Formula & System & Theory & Remark & Total electron-impact ionization cross section at 10 eV [Å²] & Total electron-impact ionization cross section at 12 eV [Å²] & Total electron-impact ionization cross section at 15 eV [Å²] & Total electron-impact ionization cross section at 20 eV [Å²] & Total electron-impact ionization cross section at 30 eV [Å²] & Total electron-impact ionization cross section at 50 eV [Å²] \\
\hline
gaseous AlMe2Et & name: ethyldimethylaluminium & binary-encounter-Bethe (BEB) theory on G0W0 levels//ωB97X-D3(BJ) & not checked against measurements & 0.0626 & 0.648 & 2.45 & 6.46 & 11.8 & 15.7 \\
gaseous TeI2 & name: tellurium diiodide & binary-encounter-Bethe (BEB) theory on G0W0 levels//ωB97X-D3(BJ) & not checked against measurements & 0.675 & 2.62 & 6.14 & 10.4 & 15.0 & 17.0 \\
gaseous GeH(NH2)3 & name: triaminogermane & binary-encounter-Bethe (BEB) theory on G0W0 levels//ωB97X-D3(BJ) & not checked against measurements & 0.0824 & 0.705 & 2.07 & 4.70 & 8.52 & 11.7 \\
gaseous InH2(tBu) & name: (tert-butyl)dihydridoindium & binary-encounter-Bethe (BEB) theory on G0W0 levels//ωB97X-D3(BJ) & not checked against measurements & 0.239 & 0.912 & 2.77 & 6.73 & 12.2 & 16.6 \\
gaseous SnH(OH)2 & name: hydridodihydroxotin & binary-encounter-Bethe (BEB) theory on G0W0 levels//ωB97X-D3(BJ) & not checked against measurements & 0.113 & 0.370 & 1.38 & 3.24 & 5.79 & 7.92 \\
gaseous AlH2 & name: aluminium dihydride & binary-encounter-Bethe (BEB) theory on G0W0 levels//ωB97X-D3(BJ) & not checked against measurements & 0.377 & 0.824 & 1.73 & 3.10 & 4.41 & 4.88 \\
gaseous TaOCl2 & name: dichlorooxotantalum & binary-encounter-Bethe (BEB) theory on G0W0 levels//ωB97X-D3(BJ) & not checked against measurements & 0.0685 & 0.237 & 1.64 & 4.70 & 8.61 & 11.7 \\
gaseous Fe(C2H4)(CO)4 & name: tetracarbonyl(ethylene)iron & binary-encounter-Bethe (BEB) theory on G0W0 levels//ωB97X-D3(BJ) & not checked against measurements & 0.411 & 1.09 & 2.30 & 5.97 & 12.6 & 18.8 \\
gaseous CH3CHF & name: 1-fluoroethyl radical & binary-encounter-Bethe (BEB) theory on G0W0 levels//ωB97X-D3(BJ) & not checked against measurements & 0.0956 & 0.241 & 0.529 & 1.68 & 3.76 & 5.74 \\
gaseous Ge(SH)4 & name: tetrakis(sulfanyl)germane & binary-encounter-Bethe (BEB) theory on G0W0 levels//ωB97X-D3(BJ) & not checked against measurements & 0.0563 & 1.42 & 4.52 & 9.66 & 16.0 & 20.1 \\
gaseous SeCl(NHtBu) & name: (tert-butylamido)chloroselenium & binary-encounter-Bethe (BEB) theory on Hartree-Fock orbitals with an ωB97M-V threshold & not checked against measurements & 0.317 & 0.915 & 2.68 & 7.00 & 13.2 & 18.4 \\
gaseous W(iPr)Cl5 & name: pentachloro(isopropyl)tungsten & binary-encounter-Bethe (BEB) theory on G0W0 levels//ωB97X-D3(BJ) & not checked against measurements & 0.0216 & 0.853 & 4.63 & 12.4 & 22.6 & 30.3 \\